Simulation summary

At the r²SCAN level, Mn$_2$B$_2$Sn (space group Cmmm, #65) shows a calculated band gap of 0.0 eV.

According to MS-PBEl, Pd$_3$Pt$_3$Si$_8$ (space group P2/m, #10) has a density of states within about 0.4 eV of the Fermi level of 0.324 states/eV per atom.

According to r²SCAN, Ca$_3$CdO$_4$ (space group Pmmm, #47) has a volume of 14 Å³ per atom.

According to optB88-vdW, ordered Hf$_{0.25}$Zr$_{0.25}$Ti$_{0.5}$Si$_2$ (space group Pm, #6) (remark: doubtful: it includes the strain energy of another functional's geometry) has a formation energy of -0.5 eV per atom.

At the r²SCAN level, NbCr$_3$C$_4$ (space group Pm-3m, #221) (biaxially strained by -2% in the (001) plane) shows a calculated band gap of 0.0 eV.

When PbS (phase not stated) is measured, the band gap is 0.41 eV (bulk crystal). According to vdW-DF3-opt1, PbS (space group I4/mmm) has a calculated band gap of 0.3 eV.

At the GGA-PBEsol level, Na$_2$MnSnSe$_4$ (space group I-4, #82) (uniaxial [001] strain of -2.4%) shows a mean transverse strain of 0.729 %.

At the GGA-PBEsol level, NiAgMn$_3$ (space group Cm, #8) (remark: doubtful) shows a density of states within about 0.2 eV of the Fermi level of 0.767 states/eV per atom and a spin polarisation near the Fermi level of -12.40 %.

According to r²SCAN, Ti$_4$TaCrGe$_4$ (space group P3m1, #156) has a formation energy of 0.1 eV per atom.

At the rVV10 level, C$_7$H$_3$IN$_4$ (space group P2$_1$, #4) shows a hole mass (harmonic mean over directions) of 2.004 m_e.

According to MACE-MPA-0 (machine-learned potential), HfZr2GeS8 (space group C222) has a formation energy of -1.0 eV per atom.

According to HSE06, ordered Mg$_{0.5}$Cd$_{0.5}$SiAs$_2$ (space group I-4, #82) has a calculated smallest direct gap of 1.945 eV.

At the SevenNet-l3i5+D3(BJ) (machine-learned potential) level, C$_2$H$_3$AuClN (space group P2$_1$/m, #11) (at 1.5 GPa) shows a volume of 12 Å³ per atom.

At the B3LYP level, BiTlSeTe (space group P-6m2) shows a volume of 35 Å³ per atom.

At the HSEsol level, Ga$_2$NSb (space group P3m1, #156) (at 15 GPa) shows a calculated band gap of 0.0 eV.

At the GGA-PBEsol level, aluminum tetraoxycarbide (space group Cmc2$_1$, #36) (shear strain of +4.5% between the [010] and [100] directions) shows a median energy of the optical transitions of 8.770 eV, an energy relative to the unstrained cell of 4.755 meV/atom and a shear stress of 2.726 GPa.

According to DD-RSH-CAM, Sn2S3Se (space group Pm) has a calculated band gap of 1.9 eV.

In experiments on CrTe (NiAs type, P63/mmc), the ordered moment is 2.45 μB (for Cr). At the GGA-PBEsol level, chromium monotelluride (space group I-4m2, #119) (remark: not the ground state) shows a density of states within about 0.4 eV of the Fermi level of 0.438 states/eV per atom and a largest spin moment on one atom of 3.557 μB.

According to r²SCAN, VMoB$_2$ (space group Cc, #9) has a density of states within about 0.4 eV of the Fermi level of 0.433 states/eV per atom and an energy relative to the Amm2 order of 15.83 meV/atom.

At the r²SCAN level, Ag$_2$BiSbO$_4$ (space group C2, #5) (constrained to the K$_2$BiSbO$_4$ lattice) shows a static dielectric constant of 11.

At the GGA-PBEsol level, CaB2S4 (space group I4/m) shows a volume of 18 Å³ per atom.

According to PET-OMat-S (machine-learned potential), HfZr2N (space group Cmc21) has a shear modulus (Hill average) of 55.80 GPa, a Young's modulus (Hill average) of 145.9 GPa, a Poisson's ratio (Hill average) of 0.307, a longitudinal speed of sound in a polycrystal of 4.807 km/s, a transverse speed of sound in a polycrystal of 2.536 km/s and an elastic Debye temperature of 322.4 K.

According to rVV10, HfWS$_2$Se$_2$ (space group P-3m1, #164) (remark: without LO-TO splitting) has a highest zone-center phonon of 331 cm⁻¹.

At the HSE06 level, CaFeNiSi$_2$ (space group I-4m2, #119) shows a calculated band gap of 0.0 eV.

At the r²SCAN level, ordered YCo$_2$Si$_{0.5}$Ge$_{0.5}$ (space group Amm2, #38) (FM state) shows a magnetic moment of 0.2 μB per atom.

According to r²SCAN+SOC, rhombohedral erbium oxyfluoride has a largest spin moment on one atom of 2.859 μB and a largest orbital moment on one atom, in size of 0.939 μB.

According to GAM, LiCa$_5$Cd$_5$Sn (space group Imm2, #44) (remark: doubtful: it includes the strain energy of another functional's geometry) has a formation energy of -0.2 eV per atom.

According to r²SCAN, GeSe (space group Pm-3m) has a density of states within about 0.2 eV of the Fermi level of 0.558 states/eV per atom and a mean Fermi velocity of 7.411 10⁵ m/s.

According to GGA-PBEsol, LiSbSe$_2$ (space group R-3m, #166) (remark: without LO-TO splitting) has a highest zone-center phonon of 246 cm⁻¹.

According to r²SCAN+D3(BJ), Nb$_5$Te$_2$ (space group I4/mmm, #139) (biaxially strained by -1% in the (001) plane) has a volume of 21 Å³ per atom.

According to HSE06, HfPd$_2$O$_6$ (space group P-31m, #162) has a density of 8.179 g/cm³, a mean distance to the nearest neighbour of 1.986 Å, a lattice constant a of 5.048 Å, a lattice constant c of 4.482 Å and a mean distance from the Hf site to its 6 nearest neighbours of 2.089 Å.

According to SevenNet-0 (machine-learned potential), LaNiCuSi$_2$ (space group P4/nmm, #129) has a volume of 17 Å³ per atom.